Computed values

- amorphous In-Zn oxide (In:Zn = 1:2), O atom (bonded to 2 In and 2 Zn at 1.89 to 2.15 Å), defect-free, quenched sample 7: DFT-r2SCAN (remark: such values missed their lab check; a learned potential made the glass) ¹⁷O C_Q -1.73 MHz, asymmetry parameter η of the electric field gradient tensor 0.58
- wurtzite BeO (P63mc), F on O's site next to a vacancy of O, charge -1, atom: O with 3 Be at 1.57 to 1.58 Å, 2.6 Å from the defect: PBEsol ΔSCF on r²SCAN geometries (remark: such values missed their lab check) O 1s BE shift vs. pristine crystal -1.67 eV
- free-standing HfO2 slab (parent phase: cubic Fm-3m, orientation: (111), cation layers: 5), with 1 HF taken up on each face per 44 Å² cell: r²SCAN+rVV10 (remark: not checked against measurements; the film left that phase as it relaxed, and what it became depends on the search) interlayer relaxation between cation layers 1 and 2 relative to the bulk (numbered from the surface, averaged over both faces) 1.4 %, interlayer relaxation between cation layers 2 and 3 relative to the bulk (numbered from the surface, averaged over both faces) 1.7 %
- zinc-blende ZnS (F-43m), Pt interstitial: DFT-HSE06 distance between Pt and its nearest neighbor S in the +2 charge state 2.43 Å, distance between Pt and its nearest neighbor S in the +1 charge state 2.22 Å, distance between Pt and its nearest neighbor S in the 0 charge state 2.27 Å
- Ta(CH3O)4N* → Ta(CH3O)3N* + CH3O* on the N-terminated ε-TaN(10-11) surface: harmonic transition-state theory on RPBE//rev-vdW-DF2 log10(k_1/s⁻¹), forward step, T = 200 °C 9.3, log10(k_1/s⁻¹), forward step, T = 300 °C 10.1, log10(k_1/s⁻¹), forward step, T = 400 °C 10.6, base-10 logarithm of the per-site reverse rate constant in s⁻¹ at 300 °C and unit coverages -0.7
- cubic carbon (C) (Fd-3m), substitutional In, charge +1, 2 unpaired electrons: r²SCAN + T-matrix (remark: not checked against measurements; leaves out scattering by the defect's spin or reorientation; rough, as its spin state depends on the k-points) frequency of the lowest phonon-scattering resonance, sharp or broad, determined from scattering phase shifts 5.2 THz
- aluminum nitride (AlN), complex formed by an Al vacancy defect and substitutional Sc on the Al site, charge 0, spin 3/2, about Cs symmetry, nucleus: Sc with 4 N at 2.00 to 2.11 Å, part of the defect, 4.44 Å from the atom with the most spin: DD-PBE0 on HSE06 geometries (remark: transition-metal guests' couplings missed their lab check) isotropic ⁴⁵Sc hyperfine coupling constant A_iso -3.79 MHz, anisotropic hyperfine constant b of ⁴⁵Sc (A∥ = a + 2b) 0.97 MHz
- earliest intermediate in the hydrolysis under H3O⁺ acid of the Ge-O bond joining Ge(OGeH3)(OH)2 to OGeH3 (a GeO2 cluster model) in water, 3 further explicit waters, etchant at 1 mol/L, associative path; at this point: adduct: ωB97M-V/SMD//B3LYP-D4 Ge-O Wiberg bond order (bond to the leaving group) 0.45, IAO partial charge of the central Ge 1.73 e, charge of the departing O atom in the intrinsic atomic orbital basis -0.77 e
- tetragonal GaAlSb2 (P-4m2), substitutional Bi on the Al site, an ordered alloy: DD-RSH-CAM distance between Bi and its nearest neighbor Sb in the +1 charge state 2.93 Å, magnitude of the Bi displacement from its lattice site for defect charge +1 0.02 Å
- O_i close to the Ge(001)–Al2O3 boundary, 0.5 Å into the Ge from interface 2, the lower (001) face of Ge against Al2O3, bonded to 3 Ge at charge 0, bonded to 1 Al + 2 Ge at charge -2: DFT-HSE06 (remark: one site in one model; one charge is only metastable; includes a wider rearrangement of the stack; the defect moves or rebonds away from this site; not converged with the cell's size; its depth differs with its charge; this method missed its lab check) (0/-2) charge transition level above the Ge VBM 0.85 eV, CTL (0/-2) depth below the Ge CBM -0.18 eV, Fermi level above the amorphous Al2O3 VBM at which charge states 0 and -2 have equal formation energy 3.10 eV, thermodynamic transition level (0/-2), energy below the conduction band minimum of amorphous Al2O3 2.34 eV, (-1/-2) charge transition level above the Ge VBM 0.83 eV, CTL (-1/-2) depth below the Ge CBM -0.16 eV
- amorphous multicomponent oxide with In, Ga and Zn cations in a mole ratio of 3:1:2, H atom (neighbours Ga at 1.73 Å (which has 4 O), In at 1.92 Å (4 O), In at 2.35 Å (6 O); nearest O at 2.28 and 2.37 Å) at interstitial H (charge -1; as H on metal; nearest metals Ga at 1.7 Å, In at 1.9 Å, In at 2.3 Å, Zn at 3.2 Å and Ga at 3.5 Å): LAK on r²SCAN geometries (remark: such values missed their lab check, which had only other elements; a learned potential made the glass; usually not the lowest form at this charge) nuclear quadrupole coupling constant C_Q of ²H -0.044 MHz, asymmetry parameter η of the electric field gradient tensor 0.86
- gas-phase dissociative electron attachment e⁻ + NbF5(SMe2) → NbF4(SMe2) + F⁻: PBE0-D3(BJ)//ωB97X-D3(BJ) (remark: not checked against measurements) reaction threshold energy from thermochemistry at 0 K 2.01 eV